Calculated properties

## 3-layer stack of α-In2Se3-type In2S3 (fourfold side down) in AbBcA BaAcB AbBcA stacking, sites lettered from the bottom, anions in capitals
r2SCAN+rVV10 results
remark: not checked against measurements; rough, as the gap is nearly or fully closed
layer 2 contribution to the CBM (layers counted from the bottom): 0.00 %
layer 3 contribution to the CBM (layers counted from the bottom): 100 %